A neutral Sb vacancy in a sheet of GaAl3N3Sb (32-atom cell, from the pure elements) was studied in PET-OMAD-S (machine-learned potential), where its formation energy E_f equals 0.4 eV. the Mg2 Ni1 Si1(10-10) surface (P63/mmc, No. 194) (3.5 Å film) was studied in v2-sregTM, where its N(E) within ~0.4 eV of EF equals 0.432 states/eV per atom.